Simulation summary

We ran r2SCAN+rVV10 on Ga2Se5 [C2] and found that its mass density is 5.03 g/cm³, its energy relative to competing phases is 29 meV atom⁻¹ and its cohesive energy is 3.26 eV atom⁻¹.